## Ca₃CmTi₄O₁₂ (Pm, No. 6)
r2SCAN+U results
Cm 6d PDOS per atom integrated over occupied states: 1.2
occupied Cm 6d band center relative to the Fermi level: -6.01 eV
Cm 5f PDOS per atom integrated over occupied states: 7.1
occupied Cm 5f band center relative to the Fermi level: -3.44 eV
n(Ti 3d) per atom summed over filled states: 2.0
centre of gravity of the occupied Ti 3d states with respect to the Fermi energy: -5.94 eV

## Na₃SrEu₂BiSb₂ (Amm2, No. 38)
r2SCAN+rVV10 results
n(Eu 5d) per atom summed over filled states: 1.4
n(Eu 4f) per atom summed over filled states: 7.0
DOS-weighted average of E − E_VBM over occupied Eu 4f states: -0.20 eV
n(Bi 6s) per atom summed over filled states: 1.7
DOS-weighted average of E − E_VBM over occupied Bi 6s states: -10.71 eV
n(Bi 6p) per atom summed over filled states: 4.5

## NaHf₂Te₄ (P2/m, No. 10)
r2SCAN+rVV10 results
n(Hf 5d) per atom summed over filled states: 2.9
n(Te 5s) per atom summed over filled states: 1.8
centre of gravity of the occupied Te 5s states with respect to the Fermi energy: -11.86 eV
n(Te 5p) per atom summed over filled states: 4.5
centre of gravity of the occupied Te 5p states with respect to the Fermi energy: -3.46 eV

## CsMo4O4(P3O10)(P2O7)2 (P-1)
r2SCAN+U results
n(Cs 5p) per atom summed over filled states: 6.0
DOS-weighted average of E − E_VBM over occupied Cs 5p states: -6.78 eV
n(Mo 4d) per atom summed over filled states: 3.5
DOS-weighted average of E − E_VBM over occupied Mo 4d states: -4.47 eV
n(P 3p) per atom summed over filled states: 1.1
DOS-weighted average of E − E_VBM over occupied P 3p states: -6.50 eV

## Eu₃Os₂O₁₀ (C2/m, No. 12)
r²SCAN results
n(Eu 5d) per atom summed over filled states: 1.0
centre of gravity of the occupied Eu 5d states with respect to the Fermi energy: -4.26 eV
n(Eu 4f) per atom summed over filled states: 6.4
centre of gravity of the occupied Eu 4f states with respect to the Fermi energy: -1.00 eV
n(Os 5d) per atom summed over filled states: 5.1
centre of gravity of the occupied Os 5d states with respect to the Fermi energy: -5.95 eV

## GdYRh2Ga (Imm2)
r²SCAN results
n(Gd 5d) per atom summed over filled states: 2.0
centre of gravity of the occupied Gd 5d states with respect to the Fermi energy: -2.46 eV
n(Gd 4f) per atom summed over filled states: 7.1
centre of gravity of the occupied Gd 4f states with respect to the Fermi energy: -5.19 eV
n(Y 4d) per atom summed over filled states: 1.9
centre of gravity of the occupied Y 4d states with respect to the Fermi energy: -2.42 eV

## Cu₅Al₃ (Cmmm, No. 65)
r²SCAN results
n(Cu 3d) per atom summed over filled states: 9.7
centre of gravity of the occupied Cu 3d states with respect to the Fermi energy: -3.94 eV
n(Al 3p) per atom summed over filled states: 2.7
centre of gravity of the occupied Al 3p states with respect to the Fermi energy: -4.39 eV

## K₄Mo₂O₆S₂·3H₂O (C2/c, No. 15)
r²SCAN results
n(H 1s) per atom summed over filled states: 0.4
DOS-weighted average of E − E_VBM over occupied H 1s states: -6.71 eV
n(S 3p) per atom summed over filled states: 4.8
DOS-weighted average of E − E_VBM over occupied S 3p states: -0.61 eV

## C₉H₈ClCoN₃O₃ (Cc, No. 9)
r2SCAN+rVV10 results
n(Co 3d) per atom summed over filled states: 7.2
DOS-weighted average of E − E_VBM over occupied Co 3d states: -1.92 eV
n(C 2p) per atom summed over filled states: 2.4
DOS-weighted average of E − E_VBM over occupied C 2p states: -5.86 eV
n(O 2p) per atom summed over filled states: 4.8
DOS-weighted average of E − E_VBM over occupied O 2p states: -4.96 eV

## Sc3Ni4Al2 (C2/m)
r²SCAN results
n(Sc 3d) per atom summed over filled states: 1.9
centre of gravity of the occupied Sc 3d states with respect to the Fermi energy: -2.11 eV
n(Ni 3d) per atom summed over filled states: 8.9
centre of gravity of the occupied Ni 3d states with respect to the Fermi energy: -2.11 eV
n(Al 3p) per atom summed over filled states: 2.7
centre of gravity of the occupied Al 3p states with respect to the Fermi energy: -2.94 eV

## MgTiRhGa (F4̄3m, No. 216)
r²SCAN results
n(Ga 4p) per atom summed over filled states: 3.0
DOS-weighted average of E − E_VBM over occupied Ga 4p states: -2.76 eV

## Hf₅B₆ (Cmmm, No. 65)
r²SCAN results
n(Hf 5d) per atom summed over filled states: 3.0
centre of gravity of the occupied Hf 5d states with respect to the Fermi energy: -2.50 eV
n(B 2p) per atom summed over filled states: 2.5
centre of gravity of the occupied B 2p states with respect to the Fermi energy: -3.77 eV

## Ca₂PdZn₄Ge₃ (P4̄m2, No. 115)
r²SCAN results
n(Ge 4p) per atom summed over filled states: 4.0
centre of gravity of the occupied Ge 4p states with respect to the Fermi energy: -2.92 eV

## C9H8N2O2S (P21)
r2SCAN+rVV10 results
n(N 2p) per atom summed over filled states: 3.4
DOS-weighted average of E − E_VBM over occupied N 2p states: -5.84 eV
n(S 3p) per atom summed over filled states: 4.3
DOS-weighted average of E − E_VBM over occupied S 3p states: -1.40 eV

## Y₆NiTe₂ (P6̄2m, No. 189)
r2SCAN+rVV10 results
n(Te 5p) per atom summed over filled states: 4.4
centre of gravity of the occupied Te 5p states with respect to the Fermi energy: -4.44 eV

## fcc Fe (Fm3̄m, No. 225)
r²SCAN results
n(Fe 3d) per atom summed over filled states: 6.7
centre of gravity of the occupied Fe 3d states with respect to the Fermi energy: -2.84 eV

## Ti₁₀CoSb₅ (I422, No. 97)
r²SCAN results
n(Sb 5p) per atom summed over filled states: 3.8
centre of gravity of the occupied Sb 5p states with respect to the Fermi energy: -3.89 eV

## Sr₂PtCuIn₄ (Amm2, No. 38)
r²SCAN results
n(Pt 5d) per atom summed over filled states: 9.2
centre of gravity of the occupied Pt 5d states with respect to the Fermi energy: -3.23 eV
n(Cu 3d) per atom summed over filled states: 9.7
centre of gravity of the occupied Cu 3d states with respect to the Fermi energy: -3.17 eV
n(In 5s) per atom summed over filled states: 1.3
centre of gravity of the occupied In 5s states with respect to the Fermi energy: -5.54 eV

## Rb3CeP2S8 (P21)
r2SCAN+rVV10 results
n(Rb 4p) per atom summed over filled states: 6.0
DOS-weighted average of E − E_VBM over occupied Rb 4p states: -11.21 eV
n(Ce 5d) per atom summed over filled states: 1.7
n(Ce 4f) per atom summed over filled states: 1.2
DOS-weighted average of E − E_VBM over occupied Ce 4f states: -0.23 eV
n(P 3p) per atom summed over filled states: 2.8

## VRuRh (P6₃/mmc, No. 194)
r²SCAN results
n(V 3d) per atom summed over filled states: 3.8
centre of gravity of the occupied V 3d states with respect to the Fermi energy: -2.46 eV
n(Ru 4d) per atom summed over filled states: 7.3
centre of gravity of the occupied Ru 4d states with respect to the Fermi energy: -2.87 eV
n(Rh 4d) per atom summed over filled states: 8.2
centre of gravity of the occupied Rh 4d states with respect to the Fermi energy: -3.63 eV

## La₂Cu₄Al₅ (Fmmm, No. 69)
r²SCAN results
n(Al 3p) per atom summed over filled states: 2.4
centre of gravity of the occupied Al 3p states with respect to the Fermi energy: -3.10 eV

## Li2MnGeSe4 (Pc)
r²SCAN results
n(Mn 3d) per atom summed over filled states: 5.3
DOS-weighted average of E − E_VBM over occupied Mn 3d states: -2.39 eV
n(Ge 4s) per atom summed over filled states: 1.3
DOS-weighted average of E − E_VBM over occupied Ge 4s states: -9.34 eV
n(Ge 4p) per atom summed over filled states: 2.2
n(Se 4p) per atom summed over filled states: 4.8

## Rh₂ZrSb (P6₃/mmc, No. 194)
r²SCAN results
n(Sb 5p) per atom summed over filled states: 3.4
centre of gravity of the occupied Sb 5p states with respect to the Fermi energy: -4.23 eV

## FeCo₂Ir (P4/mmm, No. 123)
r²SCAN results
n(Fe 3d) per atom summed over filled states: 6.6
centre of gravity of the occupied Fe 3d states with respect to the Fermi energy: -3.47 eV
n(Co 3d) per atom summed over filled states: 7.6
centre of gravity of the occupied Co 3d states with respect to the Fermi energy: -3.24 eV
n(Ir 5d) per atom summed over filled states: 8.1
centre of gravity of the occupied Ir 5d states with respect to the Fermi energy: -3.74 eV

## Ca₂In₈Ga (P4/mmm, No. 123)
r²SCAN results
n(In 5s) per atom summed over filled states: 1.3
centre of gravity of the occupied In 5s states with respect to the Fermi energy: -4.98 eV
n(In 5p) per atom summed over filled states: 2.0
centre of gravity of the occupied In 5p states with respect to the Fermi energy: -2.95 eV
n(Ga 4s) per atom summed over filled states: 1.1
centre of gravity of the occupied Ga 4s states with respect to the Fermi energy: -6.48 eV

## Lu2RhIr (Fm-3m)
r²SCAN results
n(Ir 5d) per atom summed over filled states: 8.0
centre of gravity of the occupied Ir 5d states with respect to the Fermi energy: -2.77 eV

## Ti3CAs (Cmcm)
r²SCAN results
n(As 4p) per atom summed over filled states: 3.9
centre of gravity of the occupied As 4p states with respect to the Fermi energy: -4.12 eV

## HgC₂NH₈Br₃ (P2₁/m, No. 11)
r2SCAN+rVV10 results
n(N 2p) per atom summed over filled states: 3.9
DOS-weighted average of E − E_VBM over occupied N 2p states: -7.47 eV
n(H 1s) per atom summed over filled states: 0.6
DOS-weighted average of E − E_VBM over occupied H 1s states: -5.25 eV
n(Hg 5d) per atom summed over filled states: 10
DOS-weighted average of E − E_VBM over occupied Hg 5d states: -5.41 eV

## La₄NiGe₂ (P2₁/m, No. 11)
r²SCAN results
n(Ge 4s) per atom summed over filled states: 1.4
centre of gravity of the occupied Ge 4s states with respect to the Fermi energy: -8.01 eV
n(Ge 4p) per atom summed over filled states: 3.0
centre of gravity of the occupied Ge 4p states with respect to the Fermi energy: -1.80 eV

## PdRh₂S₄ (Fd3̄m, No. 227)
r²SCAN results
n(Pd 4d) per atom summed over filled states: 8.9
centre of gravity of the occupied Pd 4d states with respect to the Fermi energy: -2.93 eV
n(Rh 4d) per atom summed over filled states: 7.8
centre of gravity of the occupied Rh 4d states with respect to the Fermi energy: -2.94 eV
n(S 3p) per atom summed over filled states: 4.4
centre of gravity of the occupied S 3p states with respect to the Fermi energy: -4.23 eV

## Nb₁₅Mo (Cmmm, No. 65)
r²SCAN results
n(Nb 4d) per atom summed over filled states: 4.2
centre of gravity of the occupied Nb 4d states with respect to the Fermi energy: -1.68 eV
n(Mo 4d) per atom summed over filled states: 5.3
centre of gravity of the occupied Mo 4d states with respect to the Fermi energy: -1.86 eV

## Fe₅Co₆Ir (Cmmm, No. 65)
r²SCAN results
n(Fe 3d) per atom summed over filled states: 6.6
centre of gravity of the occupied Fe 3d states with respect to the Fermi energy: -3.49 eV
n(Co 3d) per atom summed over filled states: 7.7
centre of gravity of the occupied Co 3d states with respect to the Fermi energy: -3.03 eV
n(Ir 5d) per atom summed over filled states: 8.1
centre of gravity of the occupied Ir 5d states with respect to the Fermi energy: -3.79 eV